Computed values

Crystal	Symmetry	Case	Method	Lattice parameter a [angstrom]	Cell parameter along the c axis [angstrom]	Volumetric mass density [g cm⁻³]	Average nearest-neighbor distance [angstrom]	Distance from silicon to the closest atom in its first coordination shell [angstrom]	d_max from Si to its first coordination shell [angstrom]
trigonal C6HfSi2Ti3	P3m1, trigonal	+0.8% axial strain in the [11-20] direction	PBEsol	3.276	16.09	4.975	1.968	1.859	1.975